the reaction CH3OH* → CH2OH* + H* on Ir(111) precovered with 1.9 (Cp) per nm², 1.61 nm² cell / RPBE//rev-vdW-DF2 (remark: the layer has a lower arrangement that the search missed) / forward activation barrier from the adsorbed reactant 1.01 eV / reverse reaction barrier with respect to separately adsorbed products 0.77 eV